{"formula": "Zr3Mo2AlN6", "sg": "P3m1", "case": "-1.5% uniaxial strain along [0001]", "xc": "PBEsol", "strain averaged over the two transverse directions [%]": 0.436}
{"formula": "hcp rhodium", "case": "-1% uniaxial strain along [0001]", "xc": "PBE", "strain averaged over the two transverse directions [%]": 0.321}
{"formula": "ordered GaSe0.5S0.5", "sg": "P3m1, #156", "case": "+1% uniaxial strain along [1-100]", "xc": "PBE+D3(BJ)", "strain averaged over the two transverse directions [%]": -0.243}
{"formula": "HfZrO4", "sg": "P-4m2", "case": "+1% uniaxial strain along [001]", "xc": "PBE", "strain averaged over the two transverse directions [%]": -0.093}
{"formula": "ordered MnS0.5Se0.5", "sg": "P-6m2, #187", "case": "-1% uniaxial strain along [1-100]", "xc": "PBEsol", "strain averaged over the two transverse directions [%]": 0.047}
{"formula": "ordered Ge2.5Si0.5N4", "sg": "R-3m, #166", "case": "-3.6% uniaxial strain along [1-100]", "xc": "r2SCAN", "strain averaged over the two transverse directions [%]": 0.737}
{"formula": "TiVO4", "sg": "P-421m", "case": "-3% uniaxial strain along [110]", "xc": "PBEsol", "strain averaged over the two transverse directions [%]": 0.964}
{"formula": "wurtzite Si0.5Ge0.5", "sg": "P63mc, #186", "case": "+1.2% uniaxial strain along [11-20]", "xc": "PBEsol", "strain averaged over the two transverse directions [%]": -0.226}
{"formula": "Sn3S2Se", "sg": "P-3m1, #164", "case": "+0.5% uniaxial strain along [11-20]", "xc": "PBEsol", "strain averaged over the two transverse directions [%]": -0.167}
{"formula": "RbLi4La", "sg": "P6/mmm, #191", "case": "-3% uniaxial strain along [0001]", "xc": "PBEsol", "strain averaged over the two transverse directions [%]": 0.558}
{"formula": "LiBaGaP2", "sg": "I-4m2, #119", "case": "-1% uniaxial strain along [001]", "xc": "PBEsol", "strain averaged over the two transverse directions [%]": 0.231}
{"formula": "Ga2NAs", "sg": "R3m, #160", "case": "+0.75% uniaxial strain along [1-100]", "xc": "PBE", "strain averaged over the two transverse directions [%]": -0.202}
{"formula": "chalcopyrite copper gallium diselenide", "sg": "I-42d, #122", "case": "+3% uniaxial strain along [110]", "xc": "PBEsol", "strain averaged over the two transverse directions [%]": -0.901}
{"formula": "TlPO3", "sg": "P-421c", "case": "+0.5% uniaxial strain along [001]", "xc": "PBEsol", "strain averaged over the two transverse directions [%]": -0.148}
{"formula": "Ruddlesden–Popper bilayer strontium ruthenate", "sg": "I4/mmm, #139", "case": "-1.5% uniaxial strain along [110]", "xc": "PBEsol", "strain averaged over the two transverse directions [%]": 0.370}
{"formula": "dhcp copper", "case": "+0.5% uniaxial strain along [11-20]", "xc": "LDA", "strain averaged over the two transverse directions [%]": -0.180}
{"formula": "Sc6NiTe2", "sg": "P-62m, #189", "case": "-2.4% uniaxial strain along [11-20]", "xc": "PBEsol", "strain averaged over the two transverse directions [%]": 0.908}
{"formula": "AuCuSn2", "sg": "P-6m2, #187", "case": "-3% uniaxial strain along [1-100]", "xc": "PBEsol", "strain averaged over the two transverse directions [%]": 1.138}
{"formula": "In2AlAs3", "sg": "P3m1, #156", "case": "-1% uniaxial strain along [1-100]", "xc": "PBEsol", "strain averaged over the two transverse directions [%]": 0.280}
{"formula": "LaH2F", "sg": "P6/mmm, #191", "case": "-1% uniaxial strain along [11-20]", "xc": "PBEsol", "strain averaged over the two transverse directions [%]": 0.164}
{"formula": "HfSn3S8", "sg": "R-3m, #166", "case": "-1.5% uniaxial strain along [1-100]", "xc": "PBE", "strain averaged over the two transverse directions [%]": 0.356}
{"formula": "ordered CuGa0.5Al0.5O2", "sg": "P-3m1, #164", "case": "+2% uniaxial strain along [0001]", "xc": "PBEsol", "strain averaged over the two transverse directions [%]": -0.532}
{"formula": "ordered Mg0.5Zn0.5Se", "sg": "P3m1, #156", "case": "+1.5% uniaxial strain along [11-20]", "xc": "PBE", "strain averaged over the two transverse directions [%]": -0.479}
{"formula": "Ta2NbN3", "sg": "P3", "case": "-0.8% uniaxial strain along [11-20]", "xc": "r2SCAN", "strain averaged over the two transverse directions [%]": 0.205}
{"formula": "ordered In0.5GaAl0.5Se3", "sg": "R3, #146", "case": "-2% uniaxial strain along [0001]", "xc": "PBEsol", "strain averaged over the two transverse directions [%]": 0.517}
{"formula": "rhombohedral aluminum carbide", "sg": "R-3m, #166", "case": "+1% uniaxial strain along [0001]", "xc": "PBEsol", "strain averaged over the two transverse directions [%]": -0.118}
{"formula": "Ca3P2", "sg": "P-3m1", "case": "-1% uniaxial strain along [11-20]", "xc": "PBEsol", "strain averaged over the two transverse directions [%]": 0.763}
{"formula": "Cu2SiO4", "sg": "I41/amd, #141", "case": "-1.5% uniaxial strain along [001]", "xc": "PBEsol", "remark": "doubtful", "strain averaged over the two transverse directions [%]": 0.225}
{"formula": "rhombohedral antimony", "case": "-0.75% uniaxial strain along [1-100]", "xc": "PBE", "strain averaged over the two transverse directions [%]": 0.255}
{"formula": "1T-platinum diselenide", "case": "+1.2% uniaxial strain along [1-100]", "xc": "PBE+D3(BJ)", "strain averaged over the two transverse directions [%]": -0.456}
{"formula": "LiVO2", "sg": "R-3m", "case": "-2% uniaxial strain along [0001]", "xc": "PBEsol", "strain averaged over the two transverse directions [%]": 0.414}
{"formula": "Ca4ZnO5", "sg": "I4/mmm, #139", "case": "+1.6% uniaxial strain along [001]", "xc": "PBE", "strain averaged over the two transverse directions [%]": -0.389}